{"compound": "bare Cu(111) slab", "system": "surface Cu atom (bonded to 9 Cu, and to P of the adsorbate; 0.1 Å above the adsorbate-free surface's top heavy atom) beside intact adsorbed PMe3, coverage 1.14 per nm²", "method": "r²SCAN on r²SCAN+rVV10 geometries", "atoms-in-molecules (AIM) charge on Cu in the ground state [e]": 0.01, "Bader charge of Cu with the core hole (hole charge included) [e]": 0.51}